Simulation summary

r²SCAN+rVV10 gives H2S adsorbed on Si(111), with one H on each top Si atom (coverage 0.87 per nm², intact) a closest nonbonded contact between adsorbate S and surface H of 2.93 Å and a largest adsorption-induced change in S-H bond length of 0.002 Å.

r²SCAN+rVV10 predicts that H2S/Ge(100)-(2×1)-H (one H bonded to each dimer atom) (coverage 0.78 × 10¹⁴ cm⁻², molecular state) has a closest nonbonded contact between adsorbate S and surface H of 2.84 Å and a largest adsorption-induced change in S-H bond length of 0.003 Å.